Simulation summary

Formula & Symmetry & Method & Formation energy [eV per atom] \\
\hline
Cd$_{3}$PbSn$_{2}$S$_{6}$ & Pm, monoclinic & HSE06 hybrid DFT & -0.53 \\